With HSE06, we obtain for the Mn$_{i}$ defect in ordered AlSb$_{0.75}$As$_{0.25}$ [P$\bar{4}$3m, cubic] (an ordered alloy) a distance between Mn and its nearest neighbor Al in the +2 charge state of 2.84 Å, a distance between Mn and its nearest neighbor Al in the +1 charge state of 2.71 Å and a distance between Mn and its nearest neighbor Al in the 0 charge state of 2.76 Å.